First-principles data

compound & symmetry & system & method & remark & result \\
\hline
As2La2Pt & P6_3/mmc & - & DFT (PBEsol) & - & DOS near E_F (about ±0.2 eV) 0.205 states/eV per atom \\
Ag3Ni4 & I4/mmm & - & DFT (PBEsol) & - & DOS near E_F (about ±0.2 eV) 1.244 states/eV per atom; spin polarization P close to the Fermi level -71.41 %; highest spin magnetic moment among all atomic sites 0.557 Bohr magnetons \\
AuLaPdSn2 & P4/nmm & [110] axis strained uniaxially by -0.75% & optB86b-vdW & - & DOS near E_F (about ±0.2 eV) 0.421 states/eV per atom \\
Ag4HfSc5 & P4/mmm & - & AM05 & - & DOS near E_F (about ±0.2 eV) 1.033 states/eV per atom \\
Ta4Co3Ni & Amm2 & - & hybrid DFT (HSE06) & - & DOS near E_F (about ±0.2 eV) 0.563 states/eV per atom \\
CrNi4Pd2Pt & P4/mmm & - & DFT-LDA & not the ground state & DOS near E_F (about ±0.2 eV) 1.356 states/eV per atom; spin polarization P close to the Fermi level 28.03 %; highest spin magnetic moment among all atomic sites 1.386 Bohr magnetons; orbital contribution to the magnetic moment of the most magnetic element 0.002 Bohr magnetons \\
Al3Ni2Ru & P-3m1 & +1.5% (11-20) biaxial strain & DFT (PBEsol) & - & DOS near E_F (about ±0.2 eV) 0.516 states/eV per atom; strain energy 5.549 meV/atom; average in-plane stress (σ_xx + σ_yy)/2 (tensile > 0) 4.662 GPa \\
Al5Co4Mo & P4/mmm & -1.2% (001) biaxial strain & DFT (r2SCAN) & - & DOS near E_F (about ±0.2 eV) 0.533 states/eV per atom; strain energy 1.682 meV/atom; average in-plane stress (σ_xx + σ_yy)/2 (tensile > 0) -1.372 GPa \\
PtPd3Ge2 & P-6m2 & on the lattice of PtNi3Ge2 & PBEsol+SOC & - & DOS near E_F (about ±0.2 eV) 0.374 states/eV per atom \\
GeNb & Immm & - & revTPSS & - & DOS near E_F (about ±0.2 eV) 0.282 states/eV per atom; average v_F 3.359 10⁵ m/s \\
Co4SnZn3 & I4/mmm & - & SCAN+rVV10 & - & DOS near E_F (about ±0.2 eV) 0.455 states/eV per atom \\
F2Pd & Fm-3m & - & vdW-DF2 & - & DOS near E_F (about ±0.2 eV) 2.146 states/eV per atom; average v_F 1.425 10⁵ m/s; relative energy (rutile phase = 0) 205.0 meV/atom \\